## C segregants at the asymmetric 52.2° Σ75 (3 -4 0)/(2 -11 10) grain boundary in fcc Cu, lowest-energy configuration from the search, coverage 2.09 nm⁻²
r²SCAN results
remark: not checked against measurements; may depend on the cell's size
segregation energy from its most stable site in bulk Cu (negative if bound) (mean per solute atom): -1.34 eV